Computed values

At the r2SCAN level, tetragonal AuPtCa2N [P4/mmm] shows a c-axis resistivity scaling figure of merit (ρ_0λ) of 7.721 10⁻¹⁶ Ω m². According to PBEsol, tetragonal RuTa2 [P4/mmm] has a c-axis resistivity scaling figure of merit (ρ_0λ) of 20.53 10⁻¹⁶ Ω m². According to PBEsol, trigonal RuV2 [P-3m1] (in the unit cell of Ta2Ru) has a c-axis resistivity scaling figure of merit (ρ_0λ) of 12.68 10⁻¹⁶ Ω m². According to PBEsol, BaAlGaSn2 [I-4m2] (on the lattice of BaMgGaSn2) has a c-axis resistivity scaling figure of merit (ρ_0λ) of 19.05 10⁻¹⁶ Ω m². According to PBEsol, tetragonal ZnVTi2 [P4/mmm] has a c-axis resistivity scaling figure of merit (ρ_0λ) of 10.45 10⁻¹⁶ Ω m². According to r2SCAN, Nb2Cu [I4/mcm] has a c-axis resistivity scaling figure of merit (ρ_0λ) of 15.65 10⁻¹⁶ Ω m². At the r2SCAN level, AlGeS2 [R-3m] (on the lattice of AlSnS2) shows a c-axis resistivity scaling figure of merit (ρ_0λ) of 39.36 10⁻¹⁶ Ω m². According to r2SCAN, trigonal La3O2S [P-3m1] (in the unit cell of La3N2S) has a c-axis resistivity scaling figure of merit (ρ_0λ) of 14.46 10⁻¹⁶ Ω m². According to r2SCAN, tetragonal ZnTiSb [P4/nmm] has a c-axis resistivity scaling figure of merit (ρ_0λ) of 14.63 10⁻¹⁶ Ω m². At the PBEsol level, tetragonal Ga3NiLa [I4mm] shows a c-axis resistivity scaling figure of merit (ρ_0λ) of 14.82 10⁻¹⁶ Ω m². At the PBEsol level, hexagonal AuB3 [P-6m2] shows a c-axis resistivity scaling figure of merit (ρ_0λ) of 30.46 10⁻¹⁶ Ω m². At the r2SCAN level, tetragonal GaNi2Ti3 [P4/mmm] shows a c-axis resistivity scaling figure of merit (ρ_0λ) of 14.79 10⁻¹⁶ Ω m². At the r2SCAN level, hexagonal Ag5Se [P-62m] shows a c-axis resistivity scaling figure of merit (ρ_0λ) of 17.23 10⁻¹⁶ Ω m². According to r2SCAN, tetragonal GaMoSb [I4mm] (in the unit cell of MoAlSb) has a c-axis resistivity scaling figure of merit (ρ_0λ) of 69.16 10⁻¹⁶ Ω m². According to PBEsol, tetragonal Cu2RhAu [P4/mmm] has a c-axis resistivity scaling figure of merit (ρ_0λ) of 9.291 10⁻¹⁶ Ω m², a Hill-averaged Poisson ratio of 0.395, a longitudinal acoustic velocity (polycrystalline average) of 4.370 km s⁻¹, a S-wave velocity of the polycrystalline material of 1.821 km s⁻¹ and a Debye temperature from elastic wave velocities of 258.8 K. According to r2SCAN, tetragonal Zn4TaTi [P4/mmm] (in the unit cell of TiVZn4) has a c-axis resistivity scaling figure of merit (ρ_0λ) of 20.83 10⁻¹⁶ Ω m². According to r2SCAN, rhombohedral Si2Al3 [R-3m] (in the unit cell of Ga2Al3) has a c-axis resistivity scaling figure of merit (ρ_0λ) of 5.469 10⁻¹⁶ Ω m². According to r2SCAN, tetragonal Ni2HfSi2 [I4/mmm] (+2% strain along [001], no Poisson relaxation) has a c-axis resistivity scaling figure of merit (ρ_0λ) of 7.237 10⁻¹⁶ Ω m², a strain energy of 4.788 meV per atom and a σ_uniaxial (tensile > 0) of 5.625 GPa. At the r2SCAN level, tetragonal ZnTi5 [P4/mmm] shows a c-axis resistivity scaling figure of merit (ρ_0λ) of 17.16 10⁻¹⁶ Ω m². At the r2SCAN level, tetragonal Zn3La2Sr [P4/mmm] (in the unit cell of CaLa2Zn3) shows a c-axis resistivity scaling figure of merit (ρ_0λ) of 24.95 10⁻¹⁶ Ω m². At the r2SCAN level, Cd2B [P-3m1] (on the lattice of Mg2B) shows a c-axis resistivity scaling figure of merit (ρ_0λ) of 11.88 10⁻¹⁶ Ω m². At the PBEsol level, Pd3CuZn2 [P4/mmm] shows a c-axis resistivity scaling figure of merit (ρ_0λ) of 15.22 10⁻¹⁶ Ω m². At the r2SCAN level, tetragonal ZnMoTa2 [P4/mmm] shows a c-axis resistivity scaling figure of merit (ρ_0λ) of 20.22 10⁻¹⁶ Ω m². According to PBEsol, hexagonal Ti2S [P6_3/mmc] has a c-axis resistivity scaling figure of merit (ρ_0λ) of 28.36 10⁻¹⁶ Ω m². According to r2SCAN, tetragonal Pt3CaP [I4mm] has a c-axis resistivity scaling figure of merit (ρ_0λ) of 8.885 10⁻¹⁶ Ω m². At the r2SCAN level, tetragonal Mo2W [P4/mmm] (in the unit cell of TaMo2) shows a c-axis resistivity scaling figure of merit (ρ_0λ) of 7.444 10⁻¹⁶ Ω m². At the r2SCAN level, tetragonal PtAg2BaSi [I4mm] shows a c-axis resistivity scaling figure of merit (ρ_0λ) of 20.08 10⁻¹⁶ Ω m². According to PBEsol, trigonal GaZn2 [P-3m1] has a c-axis resistivity scaling figure of merit (ρ_0λ) of 8.735 10⁻¹⁶ Ω m². According to r2SCAN, CaMgAu2Si [I-4m2] (on the lattice of CaMgAu2Al) has a c-axis resistivity scaling figure of merit (ρ_0λ) of 12.91 10⁻¹⁶ Ω m². At the PBEsol level, trigonal MoZr2 [P-3m1] shows a c-axis resistivity scaling figure of merit (ρ_0λ) of 8.140 10⁻¹⁶ Ω m². At the r2SCAN level, Ti2WRh [P4/mmm] shows a c-axis resistivity scaling figure of merit (ρ_0λ) of 14.87 10⁻¹⁶ Ω m². According to r2SCAN, tetragonal CoPtSi [P4/nmm] has a c-axis resistivity scaling figure of merit (ρ_0λ) of 10.72 10⁻¹⁶ Ω m².